compound, case, theory, remark, result
Ge-O bond breaking by OH⁻(aq) in GeO2 modeled as a GeCl(OH)2-OGeH3 cluster, "1 M etchant, 3 more waters treated explicitly, associative channel", r2SCAN-D4/SMD//B3LYP-D4, this method missed its lab check, largest free energy barrier at 25 °C measured from the reactants or any preceding minimum 56.1 kJ mol⁻¹; base-10 logarithm of the per-bond Eyring rate in s⁻¹ at 25 °C and an etchant concentration of 1 mol L⁻¹ 3.0
the aqueous cleavage of the Si-F bond of SiF3-F by NH3, "3 further explicit waters, etchant at 1 mol/L, associative path", ωB97M-V/C-PCM//B3LYP-D4, this method missed its lab check, largest free energy barrier at 25 °C measured from the reactants or any preceding minimum 80.4 kJ mol⁻¹; base-10 logarithm of the per-bond Eyring rate in s⁻¹ at 25 °C and an etchant concentration of 1 mol L⁻¹ -1.3
reaction of H2O2 with GeF3–OGe(OH)3 (model compound for GeO2) in water that cleaves the Ge–O linkage but not the reagent's O–O bond, "1 M etchant, 3 more waters treated explicitly, associative channel", PBE0-D3(BJ)/SMD//B3LYP-D4, this method missed its lab check, largest free energy barrier at 25 °C measured from the reactants or any preceding minimum 38.0 kJ mol⁻¹; base-10 logarithm of the per-bond Eyring rate in s⁻¹ at 25 °C and an etchant concentration of 1 mol L⁻¹ 6.1
H2PO4⁻-assisted Si–O hydrolysis step in the aqueous etching of SiO2 (modeled by the Si(OSiH3)2(OH)-OSiH3 cluster), "extra explicit waters: 3, etchant: 1 M, mechanism: associative, path: alternative to the lowest found", r2SCAN-D4/SMD//B3LYP-D4, this method missed its lab check, largest free energy barrier at 25 °C measured from the reactants or any preceding minimum 58.5 kJ mol⁻¹
aqueous cleavage of the Hf-O bond of Hf(OH)3-OZr(OH)3 (a cluster model of doped or mixed HfO2) by H3PO4, "3 additional explicit water molecules, 1 M etchant, alternative to the lowest pathway found, incoming group binds to the metal first", PBE0-D3(BJ)/SMD//B3LYP-D4, "this method missed its lab check; the metal has fewer neighbors than in many solids, so may react far more easily than its film; the metal may hold too few waters; ωB97M-V's barriers on metals are below measured ones; forms with a further bridge, which can be much lower, were left out", largest free energy barrier at 25 °C measured from the reactants or any preceding minimum 72.6 kJ mol⁻¹
cleavage of the B–O bond in the borosilicate glass model cluster B(OH)2-OSi(OH)3 by aqueous H3PO4, "1 M etchant, 3 more waters treated explicitly, associative channel", r2SCAN-D4/SMD//B3LYP-D4, this method missed its lab check, largest free energy barrier at 25 °C measured from the reactants or any preceding minimum 40.7 kJ mol⁻¹; base-10 logarithm of the per-bond Eyring rate in s⁻¹ at 25 °C and an etchant concentration of 1 mol L⁻¹ 5.7
water-induced splitting of the Si–N linkage of SiH(OH)2-NHSiH3 (a molecular model of silicon nitride) in aqueous media, "microsolvated by 3 additional waters, in pure water, direct adduct-free channel", DLPNO-CCSD(T)/CBS//B3LYP-D4 plus ωB97M-V/SMD solvation, this method missed its lab check; ωB97M-V's Si-N barriers are far below those from measured etch rates, largest free energy barrier at 25 °C measured from the reactants or any preceding minimum 91.8 kJ mol⁻¹; log10(k_Eyring/s⁻¹) per bond at 25 °C in pure water -3.3
reaction of the silicon oxynitride model cluster Si(NH2)3-OSiH3 with aqueous OH⁻ to break the Si–O bond, "1 M etchant, 3 more waters treated explicitly, associative channel", LC-ωPBE-D3(BJ)/SMD//B3LYP-D4, this method missed its lab check, largest free energy barrier at 25 °C measured from the reactants or any preceding minimum 72.1 kJ mol⁻¹; base-10 logarithm of the per-bond Eyring rate in s⁻¹ at 25 °C and an etchant concentration of 1 mol L⁻¹ 0.2
Si–Cl bond-breaking reaction between the F⁻ anion and SiCl2(OH)-Cl with water as solvent, "extra explicit waters: 3, etchant: 1 M, mechanism: associative, path: alternative to the lowest found", PBE0-D3(BJ)/SMD//B3LYP-D4, this method missed its lab check, largest free energy barrier at 25 °C measured from the reactants or any preceding minimum 51.2 kJ mol⁻¹
the aqueous cleavage of the Si-Ge bond of SiH(GeH3)F-GeH3 (a cluster model of SiGe) by OH⁻, "3 further explicit waters, etchant at 1 mol/L, an alternative to the lowest path found, associative path", LC-ωPBE-D3(BJ)/SMD//B3LYP-D4, "this method missed its lab check; rough, as a constrained structure stands in for a saddle; ωB97M-V's barriers for Ge and SiGe are far above those from measured etch rates", largest free energy barrier at 25 °C measured from the reactants or any preceding minimum 46.4 kJ mol⁻¹
the aqueous cleavage of the Si-C bond of Si(OH)3-CH3 (a cluster model of a low-k organosilicate) by water, "3 further explicit waters, in pure water, a second alternative to the lowest path found, dissociative path", ωB97M-V/C-PCM//B3LYP-D4, this method missed its lab check, largest free energy barrier at 25 °C measured from the reactants or any preceding minimum 216.0 kJ mol⁻¹
the aqueous cleavage of the Ge-Ge bond of GeF3-GeH3 (a cluster model of germanium) by water, "3 further explicit waters, in pure water, an alternative to the lowest path found, associative path", PBE0-D3(BJ)/SMD//B3LYP-D4, this method missed its lab check; ωB97M-V's barriers for Ge and SiGe are far above those from measured etch rates, largest free energy barrier at 25 °C measured from the reactants or any preceding minimum 188.5 kJ mol⁻¹